First-principles data

α-cristobalite SiO2(101) with 4.9 single silanols per nm², band of the O-H stretch of hydrogen-bonded OH bonded to Si (the lower in wavenumber of 2 such; one mode per cell) at the reacting site after the step O-Hf(C5H5)(NMe2)2* → O-HfH(C5H5)(NMe2)* + MeN=CH2 (earlier: HfCp(NMe2)3 binds at O-H and loses NMe2 as HNMe2), 1.6 nm² cell | rev-vdW-DF2 (remark: such values missed their lab check in r2SCAN+rVV10; the product may have lower forms) | harmonic frequency 3345 cm^-1
a-Ta2O5 (4.7 OH/nm²), C atom (in C9H17N2Zr; bonded to H, 2 C and Zr; one of 5 alike) of the adsorbed product of the step O-H* + ZrCp(NMe2)3 → O-Zr(C5H5)(NMe2)2* + HNMe2, areal coverage of 0.79 per square nanometer | PBEsol ΔSCF on r2SCAN+rVV10 geometries (remark: not checked against measurements; one small patch, and a learned potential made the glass; the surface is metastable, as it has a lower form; the product may have lower forms) | C 1s CLS vs. gaseous ZrCp(NMe2)3 (C bonded to H, 2 C and Zr) -0.29 eV
gas-phase ligand exchange W((CH3)3CN)2(N(CH3)2)2 + BH3 → WH((CH3)3CN)2(N(CH3)2) + BH2N(CH3)2 | transition-state theory with Eckart tunneling on ωB97M-V//ωB97X-D3(BJ) (remark: not checked against measurements; in ωB97M-V at 300 °C it's limited by collisions, so only an upper bound; overstated, as the saddle lies below the reactants) | log10 of the ratio of reaction rate to collision rate at 100 °C in the high-pressure limit 0.0 | log10 of the ratio of reaction rate to collision rate at 200 °C in the high-pressure limit 0.0 | log10 of the ratio of reaction rate to collision rate at 300 °C in the high-pressure limit 0.0 | log10 of the ratio of reaction rate to collision rate at 400 °C in the high-pressure limit 0.0
S-doped InN (P63mc, 1.39% of N sites substituted, 4.5×10²⁰ cm⁻³), periodic neutral impurities, r2SCAN lattice of the undoped host, spin-orbit coupling neglected | LAK on r2SCAN geometries (remark: the same calculation in HSE06 missed its lab check) | shift of the absorption onset to higher energy on filling the rigid bands of the undoped host with as many electrons 1.280 eV | optical mass m_opt of the unperturbed host bands filled to the same electron concentration 0.325 m_e | bare plasma energy for the same number of electrons in the rigid bands of the undoped host 1.37 eV
wurtzite ZnO (space group P63mc), Cu on Zn's site next to Na on Zn's site, charge 0, spin 1, about Cs symmetry, nucleus: Cu with 4 O at 1.84 to 1.93 Å, part of the defect and with the most spin | PBEsol on HSE06 geometries | integrated spin magnetization in the atom's Voronoi volume 0.790 electrons
molybdenum at the Σ7 (321)[-111] symmetric tilt grain boundary in fcc iridium, 1 solute atom per 0.83 nm² | DFT (PBEsol) (remark: the same calculation in r2SCAN missed its lab check) | minimum segregation energy over all sites, relative to a substitutional site in bulk Ir (negative if bound) -0.01 eV
trigonal Nb2N (space group P-31m), N-site In (In_{N}), lowest-energy inequivalent site | r2SCAN meta-GGA (remark: not checked against measurements) | heat of solution of indium (references: bulk In, N2) 9.32 eV
alpha-Al2O3 (space group R-3c), Mo on Al's site, net spin 3 μB at charge 0 and 2 μB at charge -1 | HSE06 hybrid DFT | mass-weighted displacement ΔQ between charge states 0 and -1 1.28 amu^½ Å | maximum displacement of any atom between the q = 0 and q = -1 geometries 0.10 Å
MoOCl3* dissociation to MoCl3* + O* on CO/Mo(110) with 10.7 CO species/nm², lateral cell area: 1.12 nm² | RPBE//rev-vdW-DF2 (remark: the saddle has no imaginary mode on a rigid slab; an earlier saddle may be higher) | E_TS − E(gas-phase reactant) 2.89 eV | ΔE_a,app (covered − clean), with gas-phase reference states 5.61 eV
single Zr atom on free-standing ML 1T-SnS2 with a top-bottom S vacancy pair at the shortest possible separation, adsorption site, 46-atom periodic sheet | HSE06+rVV10 on r2SCAN+rVV10 geometries | highest occupied eigenvalue aligned to the electrostatic vacuum potential on the atom's side -6.27 eV | E_LUMO − E_vac (atom side) -4.65 eV
dissociation SiH2Cl2* → SiHCl2* + H* on the mixed Ru/Si-terminated RuSi(110) surface (CsCl structure) precovered with 16.5 Ru atoms per nm², lateral cell area: 0.97 nm² | r2SCAN+rVV10//rev-vdW-DF2 (remark: not checked against measurements; the program warned about an electronic state; an adsorbed state may be short-lived; it may split as it lands; the surface itself rearranges) | reaction energy relative to isolated adsorbed species, without coadsorbate interactions -2.54 eV
initially bare β-Si3N4(10-10), then modified (added HF: 0.8 per nm²), recoil ejection of H from the surface, momentum imparted along the outward normal to H lying 1.33 Å below the uppermost atom and held to the surface by 1 H-N bond, 1.32 nm² surface cell at 0 K | PBEsol on r2SCAN geometries (remark: not checked against measurements) | frozen-geometry removal energy E_rem of neutral H 4.29 eV
polar orthorhombic (Pca21) Hf0.5Zr0.5O2 with Ho on 6.25% of the cation sites and compensating vacancies on 1.56% of the O sites, stress-free, one quasi-random Hf15Zr15Ho2O63 cell, uniform polarization reversal with oxygen crossing the cation planes, through Pbcm | r2SCAN+rVV10 (remark: this method missed its lab check; real films switch at far lower fields) | intrinsic coercive field from the maximum slope of the switching path, forward 17.3 MV/cm | homogeneous-switching coercive field from the path's steepest slope, backward 15.8 MV/cm
hydroxylated monoclinic HfO2(-111), with 2.3 terminal OH and 2.3 bridging OH per nm², reaction Ru(dmbd)(CO)3 → Ru(dmbd)(CO)2* + CO (neutral ligand's displacement; dmbd = 2,3-dimethylbutadiene), 1.31 nm² cell | rev-vdW-DF2//r2SCAN+rVV10 (remark: not checked against measurements; the barrier may be largely the molecule's release from another site) | barrier height referenced to the adsorbed state 1.54 eV | ΔE_TS with reactants at infinite separation as reference 0.76 eV | E_a,rev (from adsorbed products) 0.47 eV | overall barrier height, largest energy difference between any state and a later, higher one, counting desorption 1.54 eV
SiCl adsorbed on Si-terminated Mo3Si(110) precovered with 8.9 C per nm², 1.35 nm² cell | rev-vdW-DF2 (remark: the surface itself rearranges; the layer rearranges into a higher form than its reference, and a lower one may exist; may include a further rebuilding of the surface) | minimum Si-Si bond length between adsorbate and surface 2.33 Å | shortest Si–Mo bond length between adsorbate and surface 2.65 Å | d_Si–Cl of the adsorbed species 2.10 Å
antipolar orthorhombic (Pbca) HfO2 with Al on 6.25% of the cation sites and Mo on 3.12% of the cation sites, stress-free, one quasi-random Hf29Al2MoO64 cell | DFT (PBEsol) (remark: not checked against measurements) | calculated E_gap (counting any defect levels) 2.00 eV
reaction Sc(cyclo[CCHCHCHCH])CpCl* → ScCpCl* + cyclo[CCHCHCHCH]* on Sc/Si-terminated ScSi(010) (axes c < a < b) | harmonic transition-state theory on r2SCAN+rVV10//rev-vdW-DF2 (remark: the same calculation in rev-vdW-DF2 missed its lab check on barriers; the saddle has no imaginary mode on a rigid slab; DFT didn't follow the whole path) | log10 of the forward rate constant in s⁻¹ at 200 °C -1.6 | log10 of the forward rate constant in s⁻¹ at 300 °C 1.0 | log10 of the forward rate constant in s⁻¹ at 400 °C 2.8 | 300 °C reverse rate constant per site at unit coverages, log10(k/s⁻¹) 8.9
ZnSnO3 in non-crystalline form, reaction Sn-O + H2 → Sn-H + H-O of one molecule with one Sn-O bond, a single bond of length 1.96 Å selected for low TS energy, target Sn bound to 5 O, departing O bound to 2 Zn plus 1 Sn at 104° and 124° from the bond | r2SCAN+rVV10 (remark: a learned potential made the glass; the energy may include a settling of the glass) | change in zero-point energy on forming the prereaction complex from the gas-phase molecule and the empty glass 0.18 eV
V_O complex with 2 N replacing 2 neighboring O, near the a-Al2O3/a-InGaZn4O7 interface, z = 0.1 Å into amorphous Al2O3, with z = 0 at interface 1 | TASK (remark: one site in one model; shallow levels aren't counted; involves a charge at which two N have bonded as N2 or its anion; the defect moves or rebonds away from this site; includes a wider rearrangement of the stack) | equilibrium trap charge state with E_F at E_v of a-InGaZn4O7 6 e
initially bare ZrN(100), after adsorbing 1.2 F per nm², removal of one surface atom as ZrF(g), 0.84 nm² cell | RPBE//r2SCAN+rVV10 (remark: not checked against measurements; an upper bound) | minimum removal energy over the sites sampled, any ligands coming from the surface 7.51 eV
atomic H adsorbed on Ru(10-15) precovered with 2.4 Me-amd per nm², 1.69 nm² cell, Me-amd: N,N'-dimethylacetamidinate | rev-vdW-DF2 | adsorbate net charge from Bader charge analysis -0.27 e | work-function difference between the surface with and without the adsorbate 0.00 eV | upper end of the adsorbate's harmonic vibrational spectrum 1099 cm^-1
zinc-blende GaAs, Ga-site vanadium, energetically preferred configuration in each charge state | DD-r2SCAN | V_rel (q = -1, E_F = VBM) 4.7 Å^3 | relaxation volume of the defect with charge -1, electron chemical potential at the CBM -13.5 Å^3 | sensitivity of the defect formation energy to biaxial tensile strain in the (001) plane, charge state -1, electron chemical potential at the VBM -25 meV/% | dE_f/dε for uniaxial stress ∥ [110] (ε > 0 in tension, q = -1, E_F = E_VBM, min. over orientations) -26 meV/% | max. dE_f/dε over orientations (uniaxial stress ∥ [110], tensile ε > 0, q = -1, E_F = E_VBM) 1 meV/%
m-ZrO2, Zr-site Au (Au_{Zr}), total magnetic moment 0 μB for q = +1 and 1 μB for q = 0 | HISS (remark: one charge is never the lowest (negative U); the carrier changes its orbital on the way; one vibration describes it poorly; from an extrapolated curve; such barriers missed their lab check, and real ones can be far lower) | ΔE_b for e⁻ capture (Marcus), initial charge state +1 0.01 eV
rutile TiO2, Ti-site Ta (Ta_{Ti}), total magnetic moment 0 μB for q = +1 and 1 μB for q = 0 | DD-r2SCAN (remark: depends on the cell's size; such values missed their lab check) | lattice relaxation energy in charge state +1, starting from the relaxed structure of charge state 0 0.79 eV | Huang–Rhys factor in charge state +1, starting from the geometry of charge state 0 15 | ħΩ (charge +1, +1/0 configuration coordinate) 45 meV | lattice relaxation energy in charge state 0, starting from the relaxed structure of charge state +1 0.42 eV | Huang–Rhys factor in charge state 0, starting from the geometry of charge state +1 7.0 | ħΩ (charge 0, +1/0 configuration coordinate) 37 meV
amorphous In-Ga-Zn oxide (In:Ga:Zn = 2:1:3), O atom (bonded to 2 Ga and 1 Zn; 2.98 Å from the defect) at interstitial H (charge +1; as a hydroxyl; nearest metals In at 2.7 Å, In at 2.8 Å, Zn at 2.8 Å, Zn at 2.8 Å and Ga at 3.1 Å) | LAK on r2SCAN geometries (remark: such values missed their lab check; a learned potential made the glass; includes a lasting rearrangement of the glass) | electric quadrupole coupling constant C_Q of the O-17 nucleus 4.45 MHz
adsorbed SiHCl3 on the Si-terminated tetragonal-phase MoSi2(112) slab with a preadsorbed N(CH3)2 coverage of 4.0 nm⁻², lateral cell area: 1.24 nm² | rev-vdW-DF2 | longest Cl–Si bond in the adsorbed species 2.05 Å | d_Si–H of the adsorbed species 1.48 Å
a-GaZnO (Ga:Zn = 5:1), Zn atom (bonded to 5 O; to 4 O without the defect; 3.92 Å from the defect) at interstitial H (charge -1; as H on metal; nearest metals Ga at 1.5 Å, Ga at 2.4 Å, Ga at 2.6 Å, Ga at 3.0 Å and Ga at 3.1 Å) | LAK on r2SCAN geometries (remark: such values missed their lab check; a learned potential made the glass; usually not the lowest form at this charge; the sign means little, as η is near 1) | zinc-67 quadrupolar coupling C_Q -31.7 MHz
beta-Ga2O3, Ga-site Ag (Ag_{Ga}), charge -1, spin 1/2, on the Ga site with 6 O at a mean 2.00 Å, about C1 symmetry, nucleus: Ag with 6 O at 2.08 to 2.41 Å, part of the defect and with the most spin | r2SCAN on HSE06 geometries (remark: transition-metal guests' couplings missed their lab check; the orbital term is left out, and may be large) | ¹⁰⁷Ag isotropic hyperfine parameter A_iso 101 MHz | anisotropic ¹⁰⁷Ag hyperfine constant b (A_∥ = a + 2b) 32.5 MHz
transition state in the aqueous cleavage of the Ge-O bond of Ge(GeH3)2(OH)-OGeH3 (a cluster model of germanium's native oxide) by water, 3 further explicit waters, in pure water, direct path with no adduct; at this point: Ge-O forms, Ge-O breaks and 2 H transfers | ωB97M-V/SMD//B3LYP-D4 | Wiberg bond index of the Ge–O bond to the leaving group 0.26 | IAO charge on the central Ge atom 0.86 e | IAO charge on the leaving O -0.81 e | WBI(Ge–O, forming) 0.39
reaction HF + Si(OH)3(SbH2) → SiF(OH)3 + SbH3 in aqueous solution, non-ionized species at 1 mol·L⁻¹ in pure water, solvent not modeled explicitly | r2SCAN-D4/SMD//B3LYP-D4 (remark: checked against only a few measurements; the continuum hydrates HF too weakly) | change in Gibbs energy on reaction at 25 °C -130.7 kJ/mol
amorphous InGaZnO_x (In/Ga/Zn molar ratio 2/1/1), In atom (neighbours O at 2.08, 2.10, 2.18, 2.25, 2.30 and 2.55 Å; nearest metal Ga at 3.11 Å; 2.35 Å from the defect) at an O vacancy with one H 2.4 Å away (charge 0; as H on metal; the missing O was bonded to 1 In and 2 Ga; the metals nearest to the vacant site are In at 1.8 Å, In at 2.4 Å, Ga at 2.6 Å, Zn at 3.0 Å and Ga at 3.5 Å) | HSE06 on r2SCAN geometries (remark: a learned potential made the glass; this form is never the stable one in HSE06) | s-orbital spin population in the atom's PAW sphere 0.000 electrons | atomic p spin population (PAW sphere) 0.002 electrons | d-orbital spin population in the atom's PAW sphere 0.005 electrons
C interstitial near the Al2O3/4H-SiC(0001) interface, 1.0 Å into the amorphous Al2O3 from interface 1, the Si face, (0001), of 4H-SiC against Al2O3, bonded to 1 O + 1 Si at charge +2, bonded to 1 Al + 1 H + 1 O + 1 Si at charge -2 | HSE06 hybrid DFT (remark: one site in one model; includes a wider rearrangement of the stack; the defect moves or rebonds away from this site; not converged with the cell's size; this method missed its lab check) | effective correlation energy U (negative for negative-U behavior), charge state -1 0.67 eV